- monoclinic Bi17EuSb6Se35Br [Pm, #6]: r²SCAN+rVV10 E_form -0.4 eV per atom